Crystal & System & Theory & Remark & Quadrupole coupling C_Q of ¹⁷O [MHz] \\
\hline
amorphous InGaZnO4 of low density (5.24 g/cm³) & O atom (bonded to 2 In, 1 Ga and 1 Zn at 1.94 to 2.28 Å), defect-free, quenched sample 2 & LAK on r2SCAN geometries & such values missed their lab check; a learned potential made the glass & 2.42 \\